Computed values

- tetragonal AlGaSb₂ in P4̄m2, no. 115, Nb_Ga, ordered alloy, at the chemical-potential limit that minimizes the defect formation energy, μ_Nb = -0.81 eV and μ_Ga = -0.3 eV referenced to the elements: r2SCAN+rVV10 with HSE06 band edges (remark: not checked against measurements) E_form at the VBM (q = +1) 2.53 eV, E_form at the VBM (q = 0) 2.61 eV, E_form at the VBM (q = -2) 5.33 eV, energy of defect formation with the Fermi level at the gap centre 2.61 eV
- pristine In₀.₅Ga₀.₅As(110), etch step *AsH + HCl(g) → Cl (on 1 In) + *AsH-H (HCl splitting its H-Cl bond; once the site has reacted with 1 HCl), simulation cell of 1.46 nm²: r2SCAN+rVV10 (remark: its k-points omit Γ, so the gap may be too wide; the alloy is an ordered stand-in) computed band gap of the thin slab before the reaction step, including surface states 1.65 eV, computed band gap of the thin slab at the transition state, including surface states 1.66 eV, computed E_gap (thin slab, incl. surface states, products adsorbed) 1.67 eV
- α-cristobalite SiO2(101) with 2.4 OSiMe3 and 2.4 OH per nm², gain peak (mostly the O-H stretch of weakly hydrogen-bonded OH bonded to Si) in the infrared difference spectrum (after less before, reacting groups only, field normal to the surface, 20 cm-1 line width) of the step O-H* + HfCl4 → O-HfCl3* + HCl, 1.6 nm² cell: r2SCAN+rVV10 (remark: such values missed their lab check in r2SCAN+rVV10; one of several forms of this termination; the product may have lower forms) harmonic vibrational wavenumber ν̃ 3806 1/cm
- In-Ga-O in the amorphous phase (In:Ga at. ratio 2:1), O atom (bonded to 2 In and 1 Ga; 2.99 Å from the defect) at an O vacancy holding one H (charge +1; as H on metal; the missing O was bonded to 2 In and 1 Ga; nearest metals Ga at 1.9 Å, In at 2.1 Å, In at 2.2 Å, In at 3.4 Å and In at 3.6 Å): LAK on r2SCAN geometries (remark: such values missed their lab check; a learned potential made the glass) C_Q (e²qQ/h) of ¹⁷O -5.94 MHz
- gas-phase dissociation CoCp(CO)(CNMe) → CoCp(CNMe) + CO, CNMe: methyl isocyanide: PBE0-D3(BJ)//ωB97X-D3(BJ) (remark: not checked against measurements) BDE(0 K) 1.32 eV
- product adduct of the vapor-phase abstraction step RuF₅ + CH₃ → RuF₄ + CH₃F, quintet: ωB97X-D3(BJ) Ru–F separation for the bond that undergoes scission in the reaction 2.35 angstrom, Ru-F MBO (bond broken on reaction) 0.18, r(C–F) for the bond made in the reaction 1.43 angstrom, MBO of the C–F bond that forms in the reaction 0.75
- cubic cobalt disilicide (CoSi₂) in Fm3̄m, no. 225, osmium diffusing by the vacancy mechanism, occupying the Co lattice site, associated with a missing Co atom: r2SCAN (remark: not checked against measurements; an upper bound; activation energies built on it missed their lab check) migration barrier in all three dimensions 2.29 eV, E_saddle,max (solute hops) − E_min (solute–vacancy pair) 1.70 eV
- layered hexagonal (held flat) AlN with As on 2.08% of the anion sites, fully relaxed Al₄₈N₄₇As supercell: r2SCAN+rVV10 (remark: not checked against measurements) energy relative to the wurtzite phase 249.8 meV per formula unit
- InAlP₂(P-4m2):Se_P 3.12%, 6.8×10²⁰ cm⁻³, ordered-alloy model without spin-orbit coupling, periodic arrangement of neutral dopant atoms, undoped bulk r2SCAN cell dimensions: TASK on r2SCAN geometries (remark: not checked against measurements) VBM shift upon doping, with host-core alignment -0.058 eV, Bloch character retained by the valence band edge 99 %, Se-projected weight of the valence-band edge 1.4 %, CBM shift upon doping, with host-core alignment -0.072 eV, band-unfolding weight of the CBM state 95 %, CBM weight on Se 2.0 %
- the gas-phase dissociative electron attachment e⁻ + Hf(OMe)4(thf) → Hf(OMe)3(thf)⁻ (as loosely held pieces) + OCH3, thf: tetrahydrofuran: r2SCAN-D4//ωB97X-D3(BJ) (remark: not checked against measurements) thermochemical threshold at 0 K 4.87 eV
- Al on Ga's site near the interface of amorphous Al2O3 on amorphous InGaZnO4, 6.3 Å into the amorphous InGaZnO4 from interface 1, at a site bonded to 4 O: TASK (remark: one site in one model; shallow levels aren't counted) equilibrium charge state over the entire bandgap of amorphous InGaZnO₄ 0.00 e
- initially bare amorphous HfO₂, with O replaced by 2 Cl at 5.0 per nm², recoil ejection of HfCl3 from the surface, HfCl₃ pushed outward along the surface normal as a whole, 1 Hf-O and 2 Hf-Cl bonds to the substrate, Hf 1.94 Å under the highest atom, 1.19 nm² surface cell, 0 K: PBEsol on r2SCAN geometries (remark: not checked against measurements; a learned potential made the glass) E_removal (neutral HfCl₃ to infinite separation, unrelaxed) 6.65 eV
- C replacing O, plus added H, near the interface of an amorphous HfO₂ layer on amorphous InGaZnO₄, distance from interface 1 into the amorphous InGaZnO₄: 3.1 Å: HISS (remark: one site in one model; one charge is only metastable; the glass itself may hold the carrier; the passivant doesn't stay bonded at the defect; includes a wider rearrangement of the stack; an unsure charge correction; its depth differs with its charge; the same calculation in HSE06 missed its lab check) ε(+7/+3) − E_VBM, a-InGaZnO₄ 3.76 eV, ε(+5/+4) − E_VBM, a-InGaZnO₄ 3.93 eV
- a single Sn adatom at a B step (with a triangular microfacet) of Ru(0001): transition-state theory on r2SCAN+rVV10 with PBEsol's prefactor (remark: this method missed its lab check on barriers; the program warned about an electronic state; the slab's magnetism may be an artefact) single-path rate of terrace migration by hopping at 25 °C 6.4e+09 s⁻¹, single-path rate of terrace migration by hopping at 100 °C 1.9e+10 s⁻¹, single-path rate of terrace migration by hopping at 250 °C 6.5e+10 s⁻¹
- F-43m AlP containing 3.8×10²⁰ cm⁻³ of Te_P defects (1.56% of P sites), periodic neutral impurities, r2SCAN lattice of the undoped host, spin-orbit coupling neglected: TASK on r2SCAN geometries (remark: the same calculation in HSE06 missed its lab check) optical effective mass for the same electron doping modeled by a rigid Fermi-level shift in the undoped host 0.374 mₑ, unscreened plasma frequency ħω_p (rigid-band model of the undoped host, same electron density) 1.18 eV
- wurtzite gallium mononitride, Si_Ga-Mn_Ga pair, lowest formation energy configuration for each q: DD-r2SCAN (remark: not checked against measurements) P_min (q = 0), lowest principal value of the elastic dipole tensor Pij (P > 0 for expansion) -2.3 eV, middle principal value of the elastic dipole tensor Pij at q = 0 (positive = expands the crystal) -1.7 eV, highest principal component of the elastic dipole tensor, P_max (charge state 0, positive for expansion of the host) -0.2 eV
- reaction MoCp2* → Mo(cyclo[CCHCHCHCH])(Cp)* + H* on Mo/Si-terminated tetragonal MoSi2(110): RPBE//rev-vdW-DF2 (remark: this method puts whole depositions too far uphill; an adsorbate's ring lies on the surface, and has nearly left its metal) energy of reaction with all species adsorbed separately -0.03 eV
- amorphous In-Ga-Zn oxide (In:Ga:Zn = 1:3:6), Zn atom (bonded to 4 O; 3.52 Å from the defect) at an O vacancy (charge +2; the missing O was bonded to 2 Ga and 2 Zn; nearest metals Zn at 2.1 Å, Ga at 2.5 Å, Zn at 2.5 Å, Ga at 3.3 Å and Ga at 3.3 Å): r2SCAN (remark: not checked against measurements; a learned potential made the glass; includes a lasting rearrangement of the glass; without the cell's charged background, about 0.2 eV higher per unit of positive charge; with the core hole its sign may differ) Zn 1s binding energy shift in the initial-state approximation, relative to the Zn mean in the pristine film -0.03 eV, initial-state chemical shift of the Zn 1s XPS binding energy from the same atom's defect-free value -0.39 eV
- SiH₃Cl* → SiH₃* + Cl* on Br-precovered, Si-terminated Mo₃Si(110) (7.4 Br/nm²), in-plane cell area 1.35 nm²: harmonic transition-state theory on RPBE//rev-vdW-DF2 (remark: the layer rearranges into a higher form than its reference, and a lower one may exist) log10 of the reactive sticking probability at 300 °C, assuming no blocking by the layer -25.8
- reaction Ni(Me-amd)2* → Ni(CH3NC(CH3)NCH2)(Me-amd)* + H* on Ni/Si-terminated NiSi(111) precovered with 2.6 Si per nm², 1.54 nm² cell, Me-amd: N,N'-dimethylacetamidinate: harmonic transition-state theory on optB88-vdW//rev-vdW-DF2 (remark: the same calculation in rev-vdW-DF2 missed its lab check on clean surfaces' barriers; the surface itself rearranges; the saddle has no imaginary mode on a rigid slab; DFT didn't follow the whole path; may be too fast, as any rise to the separated fragments isn't counted) log10 of the forward rate coefficient in s⁻¹ at 200 °C -9.4, log10 of the forward rate coefficient in s⁻¹ at 300 °C -5.4, log10 of the forward rate coefficient in s⁻¹ at 400 °C -2.6
- protonolysis reaction SiHCl(CH₃)₂(g) + HCl(g) → SiHCl₂CH₃(g) + CH₄(g): transition-state theory with Eckart tunneling on PW6B95-D3(BJ)//ωB97X-D3(BJ) (remark: the same calculation in ωB97M-V missed its lab check on rates) log₁₀ of the second-order rate constant (cm³ molecule⁻¹ s⁻¹) in the infinite-pressure limit at 100 °C -34.4, log₁₀ of the second-order rate constant (cm³ molecule⁻¹ s⁻¹) in the infinite-pressure limit at 200 °C -29.9, log₁₀ of the second-order rate constant (cm³ molecule⁻¹ s⁻¹) in the infinite-pressure limit at 300 °C -27.0, log₁₀ of the second-order rate constant (cm³ molecule⁻¹ s⁻¹) in the infinite-pressure limit at 400 °C -24.9
- amorphous Ga-Zn oxide (Ga:Zn = 1:5), O atom (bonded to 1 Ga and 3 Zn; to 1 Ga and 2 Zn without the defect; 3.11 Å from the defect) at interstitial H (charge -1; as a hydroxyl; nearest metals Zn at 2.3 Å, Zn at 2.4 Å, Zn at 2.6 Å, Ga at 2.6 Å and Zn at 2.6 Å): LAK on r2SCAN geometries (remark: such values missed their lab check; a learned potential made the glass; metals trap two of the electrons, and in HSE06 such forms are almost never as stable as charge +1; includes a lasting rearrangement of the glass) C_Q (e²qQ/h) of ¹⁷O -1.94 MHz
- regular Si-Si bond with an added Cl atom near the Si₄O₅N₂/Si(001) interface, 1.0 Å deep in Si, measured from interface 1: TASK (remark: one site in one model; the passivant doesn't stay bonded at the defect; the same calculation in HSE06 missed its lab check) thermodynamic transition level ε(+1/-1) relative to the Si valence band maximum 0.18 eV
- IrAl3 in P63/mmc, Na3As-type structure, in tension along [10-10], other stresses relaxed: r2SCAN volume change at 13.1% tensile strain 6.2 %, volume change at 13.4% tensile strain 6.0 %, volume change at 13.8% tensile strain 5.9 %, volume change at 15% tensile strain 5.1 %